| Crystal | Symmetry | Method | Result |
|---|---|---|---|
| tetragonal CaBiSe2F | P4/nmm | r2SCAN+rVV10 shifted to the HSE06 gap | direct optical absorption coefficient α at λ = 589 nm 66 per μm |
| triclinic BiZrCl2 | P-1 | r2SCAN shifted to the HSE06 gap+SOC | direct optical absorption coefficient α at λ = 589 nm 39 per μm |
| BaYFe2O5 | P4/mmm | r2SCAN+U shifted to the HSE06 gap | direct optical absorption coefficient α at λ = 589 nm 30 per μm |
| monoclinic Ag3MnF7 | Cm | r2SCAN+U shifted to the HSE06 gap | direct optical absorption coefficient α at λ = 589 nm 16 per μm |
| hexagonal Sr6CrN5 | P6_3/mcm | r2SCAN shifted to the HSE06 gap | direct optical absorption coefficient α at λ = 589 nm 5.9 per μm |
| hexagonal RbCr3S3 | P6_3/m | r2SCAN shifted to the HSE06 gap | direct optical absorption coefficient α at λ = 589 nm 6.8 per μm |
| K3Sr(PO4)2 | C2/m | r2SCAN shifted to the HSE06 gap | direct optical absorption coefficient α at λ = 589 nm 34 per μm; theoretical maximum power conversion efficiency of a 0.5 μm thick solar cell from direct absorption 20.3 % |
| trigonal NiGeSbO6 | P-31c | r2SCAN+U shifted to the HSE06 gap | direct optical absorption coefficient α at λ = 589 nm 28 per μm |
| Sr3Os2O10 | C2/m | r2SCAN shifted to the HSE06 gap | direct optical absorption coefficient α at λ = 589 nm 22 per μm |
| monoclinic CsRuS2 | C2/m | r2SCAN+rVV10 shifted to the HSE06 gap | direct optical absorption coefficient α at λ = 589 nm 15 per μm |
| monoclinic RbGaHfSe3 | P2_1/m | r2SCAN+rVV10 shifted to the HSE06 gap | direct optical absorption coefficient α at λ = 589 nm 10 per μm |
| monoclinic ordered Zr0.5Ti0.5I3 | C2/m | r2SCAN+U+rVV10 shifted to the HSE06 gap | direct optical absorption coefficient α at λ = 589 nm 7.2 per μm |